## IGZO (InGaZnO₄) (space group P2/m, monoclinic), substitutional Li on the Zn site paired with an In vacancy defect (Li_Zn–v_In), cation-ordered model, 6-fold O-coordinated In site, mean neighbour distance 2.19 Å, spin moment 2 μB at charge 0 and 1 μB at charge -1
DD-r²SCAN + one-dimensional multiphonon theory with HSE06 coupling results
remark: the same atoms are lower as another defect; from an extrapolated curve; near or past the s-wave limit, so it only shows fast capture; such values missed their lab check badly, and real capture can be far faster
direct multiphonon capture cross-section at 300 K (hole capture at charge -1): 2.4e-14 cm²

## O vacancy (V_O) in an MIM stack of amorphous HfO₂ with Pt(111) electrodes, site coordinated to 2 Hf and 1 Pt, 2.1 Å from the electrode's surface plane at interface 2, 9.9×10¹³ cm⁻²
r²SCAN results
remark: one site in one model; not checked against measurements
formation energy at the electrode's Fermi level (against O2 molecules): 1.83 eV
scavenging energy to move this site's O into the electrode (negative if favourable) (between the electrode's inner atoms): 2.84 eV
energy to move this site's O to the nearer interface (negative if favourable): 0.28 eV

## TiN(111) covered by 2/3 ML O + 1/3 ML OH, both on the N sites that continue the bulk lattice, C atom (in C4H8O; bonded to 3 H and C) of reacted butanal (turned into C4H9O2 (with OH from the slab, on Ti)), θ = 1.08 nm⁻²
RPBE ΔSCF on r²SCAN+rVV10 geometries results
remark: not checked against measurements; an idealized termination; other products may be lower; the hole is probably overscreened in this small cell
core-level C 1s binding-energy shift (relative to C bonded to 3 H and C in gaseous butanal, after adding the adsorbate-free surface's work function): -1.86 eV

## a-SiO₂ with a surface OH coverage of 4.1 per nm², reaction O-H* + WF6 → O-WF5* + HF at a full inhibitor layer of (dimethylamino)trimethylsilane (bound by SiMe3(NMe2) + H* → SiC3H9* + C2H7N; 2.8 per nm²), 10 Pa gas pressure, 1.45 nm² cell
transition-state theory on ωB97M-V//r²SCAN+rVV10 results
remark: not checked against measurements; one patch of a glass that a learned potential made; the slab has a lower form; with estimated vibrations
log10 of the net rate per site in s⁻¹, ignoring competing reactions (250 °C): -16.0
log10 of the net rate per site in s⁻¹, ignoring competing reactions (400 °C): -12.7
log10 of the net rate per site in s⁻¹, ignoring competing reactions (550 °C): -10.6

## NHNH adsorbed on Cu(111)
rev-vdW-DF2 results
remark: this method missed its lab check on binding energies
harmonic free energy of adsorption at 10 Pa (200 °C): 0.28 eV
harmonic free energy of adsorption at 10 Pa (300 °C): 0.53 eV
harmonic free energy of adsorption at 10 Pa (400 °C): 0.77 eV

## gas-phase reaction BCl2(NHiPr) → BHCl2 + HN=CMe2
CCSD(T)//PBE0-D3(BJ) results
remark: not checked against measurements
activation enthalpy at 298 K (one step): 227.4 kJ/mol

## a-HfO₂ with a surface OH coverage of 6.7 per nm², reaction MoO2Cl2 → MoO2Cl* + Cl* at a full inhibitor layer of aniline (bound by aniline + OH* → C6H6N* + H2O; 4.2 per nm²), 10 Pa gas pressure, 1.19 nm² cell
transition-state theory on r²SCAN+rVV10 results
remark: not checked against measurements; an unconfirmed saddle; one patch of a glass that a learned potential made; with estimated vibrations
log10 of the prefactor of the reaction from the adsorbed state in s⁻¹ (400 °C): 11.7
log10 of the rate constant of the reaction from the adsorbed state in s⁻¹ (400 °C): 2.4

## amorphous oxide with a metal composition of In:Ga:Zn = 2:1:3, O atom (bonded to 3 In; to 3 In and 1 Zn without the defect; 3.38 Å from the defect) at interstitial H (charge -1; as a hydroxyl; nearest metals Zn at 2.5 Å, Zn at 2.5 Å, Zn at 2.6 Å, In at 2.7 Å and In at 2.7 Å)
LAK on r²SCAN geometries results
remark: such values missed their lab check; a learned potential made the glass; metals trap two of the electrons, and in HSE06 such forms are almost never as stable as charge +1; includes a lasting rearrangement of the glass
quadrupole coupling C_Q of ¹⁷O: 3.72 MHz